Computed values

CsLuSe2 (P-3m1) by HSE06 hybrid DFT => theoretical smallest direct gap 2.858 eV
Cd5CoLa (P4/mmm), fixed LaCoIn5 cell by DFT (PBEsol) => net moment 0.18 μB/atom
InGa2BPN3 (Cm) by HISS => theoretical smallest direct gap 1.299 eV, hole mass (harmonic mean over directions) 0.307 m_e
Ge2Ni2PdTi (P4mm) by r2SCAN meta-GGA => volume 13.8 Å³/atom
CrNi (P4/mmm) by HSE06 hybrid DFT => lowest optical phonon at the zone centre (negative if imaginary) 183.3 cm⁻¹
H4PdSr (Immm) by DFT-LDA => bulk modulus 45 GPa
O8Pb4SiSn2 (I-4m2) by MACE-MPA-0+D3(BJ) (machine-learned potential) (remark: doubtful: the cell and its end members may not have kept one structure) => energy of mixing from Sn6SiO8 and Pb6SiO8 in the F-43m structure -12.46 meV/atom
LuCuSi (P63mc) by r2SCAN meta-GGA (remark: without LO-TO splitting) => top optical phonon 331 cm-1
AlCaLu2O (P4/mmm), fixed CaY2AlO cell by DFT-LDA => density of states within about 0.2 eV of the Fermi level 0.448 states/eV per atom
AlZn3 (Pm-3m) by rSCAN => volume 14.9 Å³/atom
AgAsCu2Te4 (Pmn21) by DFT (PBEsol) => density 6.261 g/cm³, mean distance to the nearest neighbour 2.558 Å, lattice constant a 8.557 Å, lattice constant b 7.259 Å, lattice constant c 7.005 Å, mean distance from the Te site to its 4 nearest neighbours 2.609 Å
HfS4Sr2 (I4/mmm) by DFT (PBEsol) => energy of formation -1.87 eV/atom